| crystal | space group | case | method | ionization energy [eV] |
|---|---|---|---|---|
| Ag₂HfCl₆ | P3̄1m, #162 | two-dimensional structure, 2L | mTASK | 7.01 |